Calculated properties

Compound & Case & Functional & Remark & Result \\
\hline
bare Ta(110) & ordered monolayer of the thiol C11H22S (R-SH → RS* + ½ H2, R = undec-10-enyl), 4.35 molecules per nm², 1 per cell & rev-vdW-DF2 & - & number of tail bonds in the gauche conformation 0 per cell; mean count of surface attachment bonds 4 per molecule; avg. bond length, adsorbate S to substrate Ta 2.59 Å \\
reaction SiH4* → SiH3* + H* on Si-terminated tetragonal MoSi2(112) precovered with 1.8 C6H6 per nm² & 1.65 nm² cell & r²SCAN+rVV10//rev-vdW-DF2 & the same calculation in rev-vdW-DF2 missed its lab check on clean surfaces' barriers; an adsorbed state may be short-lived & reverse barrier referenced to the products adsorbed separately 1.22 eV \\
polar orthorhombic (Pca21) ZrO2 with Y on 6.25% of the cation sites and Nb on 6.25% of the cation sites & clamped to the polar phase's (001) plane at +2% biaxial strain, in its own lowest orientation, one quasi-random Zr28Y2Nb2O64 cell & r²SCAN+rVV10 & not checked against measurements & calculated bandgap energy (counting any defect levels) 3.6 eV \\
m-ZrO2 & niobium-magnesium pair (Nb_Zr–Mg_Zr), charge -2, spin 1/2, about C1 symmetry, nucleus: Nb with 7 O at 1.99 to 2.28 Å, part of the defect and with the most spin & DD-PBE0 on HSE06 geometries & transition-metal guests' couplings missed their lab check; the orbital term is left out, and may be large & anisotropic hyperfine constant b of ⁹³Nb (A∥ = a + 2b) 102 MHz \\